Task: estimate the r2SCAN+U result for Cl8 Rb2 Tl1 U1 (P2/m, monoclinic).
Answer: V_zz(Rb) 5.19 ×10²¹ V/m², η_Q(Rb) 0.21, size of the Rb NMR quadrupolar coupling C_Q 16.7 MHz, Rb NQR frequency ν_NQR (highest line) 8.43 MHz, V_zz(Tl) -30.9 ×10²¹ V/m² and η_Q(Tl) 0.11

Q: What does r2SCAN+U give for CsTlUCl6 (P-31c)?
A: The V_zz(Cs) is 3.28 ×10²¹ V/m², the η_Q(Cs) is 0.00, the size of the Cs NMR quadrupolar coupling C_Q is 0.272 MHz, the Cs NQR frequency ν_NQR (highest line) is 0.058 MHz, the V_zz(Tl) is 8.14 ×10²¹ V/m² and the η_Q(Tl) is 0.00.

Task: estimate the DFT-r2SCAN result for YMgIn (P63/mmc).
Answer: V_zz(Y) -3.50 ×10²¹ V/m², η_Q(Y) 0.00, V_zz(Mg) 0.04 ×10²¹ V/m², η_Q(Mg) 0.00, size of the Mg NMR quadrupolar coupling C_Q 0.193 MHz and Mg NQR frequency ν_NQR (highest line) 0.058 MHz

Task: estimate the r2SCAN+rVV10 result for Cl1 F1 H1 Rb3 (P21/m, monoclinic).
Answer: V_zz(H) 0.016 ×10²¹ V/m², η_Q(H) 0.60, size of the H NMR quadrupolar coupling C_Q 0.0011 MHz, H NQR frequency ν_NQR (highest line) 0.001 MHz, V_zz(Cl) -0.28 ×10²¹ V/m² and η_Q(Cl) 0.14

Task: estimate the DFT-r2SCAN result for Pt1 Rh2 Zn1 (Cm, monoclinic).
Answer: V_zz(Zn) 2.66 ×10²¹ V/m², η_Q(Zn) 0.33, size of the Zn NMR quadrupolar coupling C_Q 7.85 MHz and Zn NQR frequency ν_NQR (highest line) 2.31 MHz

Task: estimate the DFT-r2SCAN result for Ca16Mg12Pd (Cm).
Answer: V_zz(Pd) 7.29 ×10²¹ V/m², η_Q(Pd) 0.86, size of the Pd NMR quadrupolar coupling C_Q 116 MHz and Pd NQR frequency ν_NQR (highest line) 31.5 MHz

Task: estimate the r2SCAN+U result for Cs1 Fe1 Na1 O3 (Cmcm, orthorhombic).
Answer: V_zz(Cs) 15.5 ×10²¹ V/m², η_Q(Cs) 0.01, size of the Cs NMR quadrupolar coupling C_Q 1.29 MHz, Cs NQR frequency ν_NQR (highest line) 0.276 MHz, V_zz(Na) 0.71 ×10²¹ V/m² and η_Q(Na) 0.82

Task: estimate the DFT-r2SCAN result for Ga1 Mn1 S7 Y3 (P63, hexagonal).
Answer: V_zz(Ga) -0.57 ×10²¹ V/m², η_Q(Ga) 0.00, size of the Ga NMR quadrupolar coupling C_Q 2.37 MHz and Ga NQR frequency ν_NQR (highest line) 1.19 MHz

Task: estimate the DFT-r2SCAN result for TlAgMg2F6 (Fm-3m).
Answer: V_zz(Tl) 0.00 ×10²¹ V/m², V_zz(Ag) 0.00 ×10²¹ V/m², V_zz(Mg) 0.00 ×10²¹ V/m², V_zz(F) 3.53 ×10²¹ V/m² and η_Q(F) 0.77

Task: estimate the DFT-r2SCAN result for B4 Mn1 V1 W2 (Pmm2, orthorhombic).
Answer: V_zz(V) 0.70 ×10²¹ V/m², η_Q(V) 0.19, size of the V NMR quadrupolar coupling C_Q 0.881 MHz, V NQR frequency ν_NQR (highest line) 0.188 MHz, V_zz(Mn) -1.25 ×10²¹ V/m² and η_Q(Mn) 0.85

Task: estimate the DFT-r2SCAN result for Ca2 Cu7 Ga3 (P2/m, monoclinic).
Answer: V_zz(Ca) 2.21 ×10²¹ V/m², η_Q(Ca) 0.21, size of the Ca NMR quadrupolar coupling C_Q 2.18 MHz and Ca NQR frequency ν_NQR (highest line) 0.464 MHz

Q: What does DFT-r2SCAN give for ordered Mg0.5Zn0.5Ga2 (P-1, triclinic)?
A: The V_zz(Mg) is -1.04 ×10²¹ V/m², the η_Q(Mg) is 0.53, the size of the Mg NMR quadrupolar coupling C_Q is 5.03 MHz, the Mg NQR frequency ν_NQR (highest line) is 1.44 MHz, the V_zz(Zn) is -3.65 ×10²¹ V/m² and the η_Q(Zn) is 0.52.

Task: estimate the r2SCAN+rVV10 result for Rb2 Sb1 Tl1 (P21/m, monoclinic).
Answer: V_zz(Tl) 67.1 ×10²¹ V/m², η_Q(Tl) 0.24, V_zz(Sb) 8.48 ×10²¹ V/m², η_Q(Sb) 0.32, size of the Sb NMR quadrupolar coupling C_Q 111 MHz and Sb NQR frequency ν_NQR (highest line) 32.7 MHz

Q: What does DFT-r2SCAN give for Sc5Ni2Te (I4/mcm)?
A: The V_zz(Ni) is 5.68 ×10²¹ V/m², the η_Q(Ni) is 0.24, the size of the Ni NMR quadrupolar coupling C_Q is 22.3 MHz, the Ni NQR frequency ν_NQR (highest line) is 11.2 MHz, the V_zz(Te) is 8.68 ×10²¹ V/m² and the η_Q(Te) is 0.00.

Q: What does DFT-r2SCAN give for Ba1 Li2 O7 Pa2 (I4/mmm, tetragonal)?
A: The V_zz(Li) is 0.24 ×10²¹ V/m², the η_Q(Li) is 0.00, the size of the Li NMR quadrupolar coupling C_Q is 0.228 MHz, the Li NQR frequency ν_NQR (highest line) is 0.114 MHz, the V_zz(Ba) is -1.98 ×10²¹ V/m² and the η_Q(Ba) is 0.00.

Q: What does r2SCAN+rVV10 give for Ag2 Cd1 Se4 Si1 (I-42m, tetragonal)?
A: The V_zz(Ag) is -4.15 ×10²¹ V/m², the η_Q(Ag) is 0.00, the V_zz(Cd) is 7.82 ×10²¹ V/m², the η_Q(Cd) is 0.00, the V_zz(Si) is -0.025 ×10²¹ V/m² and the η_Q(Si) is 0.00.

Task: estimate the DFT-r2SCAN result for Ag1 F6 In1 Pd1 (P42nm, tetragonal).
Answer: V_zz(Ag) 2.55 ×10²¹ V/m², η_Q(Ag) 0.71, V_zz(In) 3.50 ×10²¹ V/m², η_Q(In) 0.49, size of the In NMR quadrupolar coupling C_Q 65.3 MHz and In NQR frequency ν_NQR (highest line) 10.7 MHz

Task: estimate the r2SCAN+U+rVV10 result for Cl6 Ti2 V1 (C2/m, monoclinic).
Answer: V_zz(Ti) 4.82 ×10²¹ V/m², η_Q(Ti) 0.46, size of the Ti NMR quadrupolar coupling C_Q 28.8 MHz, Ti NQR frequency ν_NQR (highest line) 6.03 MHz, V_zz(V) 0.40 ×10²¹ V/m² and η_Q(V) 0.45

Q: What does DFT-r2SCAN give for Hf2FeRh (P4/mmm)?
A: The V_zz(Rh) is 4.37 ×10²¹ V/m² and the η_Q(Rh) is 0.00.

Q: What does r2SCAN+rVV10 give for ordered Ba3RhI0.5Br1.5 (C2/m, monoclinic)?
A: The V_zz(Rh) is 7.43 ×10²¹ V/m², the η_Q(Rh) is 0.50, the V_zz(I) is 4.96 ×10²¹ V/m², the η_Q(I) is 0.26, the size of the I NMR quadrupolar coupling C_Q is 82.6 MHz and the I NQR frequency ν_NQR (highest line) is 24.4 MHz.

Q: What does DFT-r2SCAN give for Fe1 Ga1 Gd3 S7 (P63, hexagonal)?
A: The V_zz(Gd) is -11.9 ×10²¹ V/m², the η_Q(Gd) is 0.40, the size of the Gd NMR quadrupolar coupling C_Q is 366 MHz, the Gd NQR frequency ν_NQR (highest line) is 188 MHz, the V_zz(Fe) is 15.1 ×10²¹ V/m² and the η_Q(Fe) is 0.25.

Q: What does r2SCAN+rVV10 give for Sb2 Se1 Te2 (Pnma, orthorhombic)?
A: The V_zz(Se) is -35.9 ×10²¹ V/m² and the η_Q(Se) is 0.46.

Q: What does DFT-r2SCAN give for Ir1 Sr1 Ti1 (P4/nmm, tetragonal)?
A: The V_zz(Sr) is 1.07 ×10²¹ V/m², the η_Q(Sr) is 0.00, the size of the Sr NMR quadrupolar coupling C_Q is 7.92 MHz, the Sr NQR frequency ν_NQR (highest line) is 1.32 MHz, the V_zz(Ti) is 2.75 ×10²¹ V/m² and the η_Q(Ti) is 0.00.

Task: estimate the r2SCAN+rVV10 result for Ag15 Nb2 S20 V3 (P-42m, tetragonal).
Answer: V_zz(Nb) 0.155 ×10²¹ V/m², η_Q(Nb) 0.88, size of the Nb NMR quadrupolar coupling C_Q 1.20 MHz and Nb NQR frequency ν_NQR (highest line) 0.187 MHz